DFT results

Formula & Space group & System & Functional & Remark & Result \\
\hline
Bi1 In3 Te6 & - & 2D form & DFT-LDA & - & ionization energy 4.7 eV \\
monoclinic Ge5 Si7 & P2, No. 3 & neutral Si-site vacancy (site 3 of 5), supercell size: 48 atoms, chemical potential limit: Ge-rich & GGA-PBEsol & - & formation energy 2.8 eV \\
(11$\bar{2}$0) trigonal Bi2 Cs3 Rb3 surface & P3m1, No. 156 & thickness t = 16.1 Å & GGA-PBEsol & - & average DOS within approximately ±0.2 eV of the Fermi level 0.801 states/eV per atom \\
Ni3Fe & P4/nmm & (100) surface, 6.1 Å film & r²SCAN & - & work function 4.3 eV \\
(11$\bar{2}$0) trigonal Mg1 P2 Zn2 surface & P$\bar{3}$m1, No. 164 & thickness t = 9.8 Å & LAK & - & electron affinity χ 3.7 eV \\
(0 0 1) orthorhombic Au1 Ba1 Mg2 surface & Cmcm, No. 63 & thickness t = 8.4 Å & PBEsol+D3 & - & work function 3.2 eV \\
(10$\bar{1}$0) hexagonal Al3 As2 Sb1 surface & P6$_3$mc, No. 186 & thickness t = 3.6 Å & HSE12s & - & ionization energy 5.6 eV \\
orthorhombic Ge1 Ni4 Si3 Zr3 & Imm2, No. 44 & - & SG4 & - & average volume per atom 14 Å³/atom \\
(1 1 0) tetragonal Hf1 Ni1 Pd1 surface & I4mm, No. 107 & thickness t = 4.6 Å & GGA-PBEsol & - & E$_{surf}$ 1.7 J m-2 \\
(0 1 0) orthorhombic Al4 Nb1 Ni2 Ru3 surface & Amm2, No. 38 & thickness t = 8.4 Å & GGA-PBEsol & - & computed energy gap 0.0 eV \\
CaTlBr3 & P21/m & sheet, 1 layer & HSE & doubtful & average electron effective mass 1.06 m_0 \\
Ga2 La1 Pt1 & - & (001)-oriented slab, roughly 9 angstroms thick, using the ordered phase's crystallographic axes, outermost gallium atoms replaced by indium & optB88-vdW & - & average DOS within approximately ±0.2 eV of the Fermi level 0.778 states/eV per atom \\
cubic Bi1 In1 Sn1 & F$\bar{4}$3m, No. 216 & - & r²SCAN & - & lattice parameter a 7.395 Å; crystal density 7.267 g cm⁻³; avg. NN distance r$_{NN}$ 3.202 Å; minimum distance between any two atoms 3.202 Å \\
triclinic F4 H2 Sr1 Te1 & P$\bar{1}$, No. 2 & - & r²SCAN & doubtful & average electron effective mass 0.54 m_0 \\
(0 1 0) orthorhombic Al1 Au2 Pd3 surface & Cmmm, No. 65 & thickness t = 18.6 Å & r²SCAN & - & average DOS within approximately ±0.2 eV of the Fermi level 0.281 states/eV per atom \\
(1 1 0) tetragonal Ag1 Cu2 Mg3 surface & P4/mmm, No. 123 & thickness t = 8.8 Å & HSE & - & work function 3.8 eV \\
monoclinic Pt2 S3 Se5 Ti2 & Pm, No. 6 & neutral S-site vacancy (site 1 of 3), 24-atom simulation cell & GFN1-xTB (tight binding) & - & average DOS within approximately ±0.4 eV of the Fermi level 1.049 states/eV per atom \\
orthorhombic C1 Si11 & Pmm2, No. 25 & As substituting for Si (site 5 of 7), substitution level 1/44 & GFN1-xTB (tight binding) & - & computed electronic gap between occupied and empty levels 0.000 eV \\
tetragonal As2 Ca1 Cu2 & P4/nmm, No. 129 & - & SevenNet-0 (machine-learned potential) & - & Voigt–Reuss–Hill shear modulus 12.81 GPa; polycrystalline Young's modulus (Hill) 36.55 GPa; elastic stiffness c11 104.5 GPa; elastic stiffness c12 65.48 GPa; elastic stiffness c13 72.38 GPa; elastic stiffness c33 116.4 GPa \\
tetragonal Mo1 Nb2 Zn1 & P4/mmm, No. 123 & Ti substituting for Nb, substitution level 1/16 & r2SCAN+SOC & - & average DOS within approximately ±0.4 eV of the Fermi level 0.535 states/eV per atom \\
monoclinic Hf1 S8 Ti1 Zr2 & P2, No. 3 & 2D form, layer count 1 & PET-MAD-S 1.6+D3(BJ) (machine-learned potential) & - & energy of cleavage 0.4 J m-2 \\
(0 1 0) orthorhombic BeSiN$_2$ surface & - & thickness t = 11.5 Å & HSE & - & avg. NN distance r$_{NN}$ 1.700 Å; distance between the top and bottom atomic planes of the slab 10.06 Å; minimum distance between any two atoms 1.614 Å \\
rhombohedral Co3 Ge2 Zn2 & R$\bar{3}$m, No. 166 & - & rVV10 & - & average DOS within approximately ±0.2 eV of the Fermi level 0.669 states/eV per atom \\
tetragonal Co2 Fe5 Ni1 Pt2 & P4mm, No. 99 & - & GGA-PBEsol & - & softest optical mode frequency at q = 0 (negative if unstable) 59.69 1/cm \\
triclinic Al9 As2 Ga6 P10 Sb3 & P1, No. 1 & distant dopant pair & HSE & - & computed largest eigenvalue gap in the neighborhood of the Fermi level 1.465 eV; computed electronic gap between occupied and empty levels 1.465 eV \\
trigonal Al8 Hf3 Sc1 & P3m1, No. 156 & neutral Sc antisite on the Hf site (next to 12 Al, 3 Hf and 1 Sc), 36-atom simulation cell & MS-PBEl & - & average DOS within approximately ±0.4 eV of the Fermi level 0.422 states/eV per atom \\
Nb3Ti5C8 & R3m & B substituting for C (site 2 of 8), 12.5% B & MVS & - & average DOS within approximately ±0.4 eV of the Fermi level 0.234 states/eV per atom \\
ZrRh8Sb2 & Immm & neutral H interstitial, 33-atom cell & r²SCAN & - & largest displacement of a host atom 0.091 Å \\
rock-salt YN & Fm-3m & - & WC & - & computed electronic gap between occupied and empty levels 0.133 eV \\
cubic Rh1 Ta3 & Pm$\bar{3}$n, No. 223 & - & OFR2 & - & average DOS within approximately ±0.4 eV of the Fermi level 0.646 states/eV per atom \\
RhCo2 & Fd-3m & neutral Co vacancy, 24-atom cell & HSE & - & average DOS within approximately ±0.4 eV of the Fermi level 0.385 states/eV per atom; spin polarisation in the vicinity of the Fermi level -46.11 %; M$_{tot}$ per cell 37.05 μB; largest local magnetic moment (spin contribution) 2.271 μB \\
Sc3RuAg2 & P4/mmm & (110) surface, 6.9 Å film & HSE & - & average DOS within approximately ±0.2 eV of the Fermi level 0.626 states/eV per atom \\